Calculations on the reaction Hf(NMe2)4 → C8H23HfN4* + H* (by C-H scission, on the surface's metal atoms; Hf(NMe2)4 = tetrakis(dimethylamido)hafnium) at a full inhibitor layer of aniline (bound by aniline → C6H6N* + ½ H2; 3.5 per nm²) on (2×1) oxygen-covered W(110) surface (½ ML in threefold sites) (1.70 nm² surface unit cell, gas-phase pressure of 10 Pa) with transition-state theory on optB88-vdW//r²SCAN+rVV10 (remark: not checked against measurements; a product has no bond to the surface, and might desorb; with estimated vibrations) yield a base-10 logarithm of the reverse rate coefficient in s⁻¹ at 250 °C of 2.2. With transition-state theory on rev-vdW-DF2//r²SCAN+rVV10, we obtain for the reaction Rh(acac)3 → C15H20O6Rh* + H* (by C-H scission; Rh(acac)3 = tris(acetylacetonato)rhodium) on bare (0001) face of ruthenium (1.57 nm² surface unit cell, gas-phase pressure of 10 Pa) (remark: this method missed its lab check on sticking probabilities; with estimated vibrations) a base-10 logarithm of the reverse rate coefficient in s⁻¹ at 250 °C of 5.2 and a log10 of the fraction of impinging molecules that react at 250 °C of 0.0.